First-principles data

We ran PBEsol on Mg2V3Mo6N12(11-24) (P-31m, no. 162) and found that its WF is 3.92 eV.

We ran r²SCAN+U on ZnNi3O4 (R3m) and found that its magnetic moment is 0.00 Bohr magnetons per atom.